amorphous InGaZnO4, O atom (bonded to 1 In, 1 Ga and 1 Zn; to 1 In, 1 Ga and 2 Zn without the defect; 2.31 Å from the defect) at an O vacancy (charge +2; the missing O was bonded to 1 In and 3 Zn; nearest metals Zn at 2.2 Å, In at 2.2 Å, Zn at 2.4 Å, Zn at 2.5 Å and Zn at 3.3 Å) / DFT (r2SCAN) (remark: not checked against measurements; a learned potential made the glass; without the cell's charged background, about 0.2 eV higher per unit of positive charge; with the core hole its sign may differ) / initial-state O 1s binding-energy shift (relative to its element's mean in the defect-free film) -0.07 eV / initial-state O 1s binding-energy shift (relative to the same atom without the defect) 0.07 eV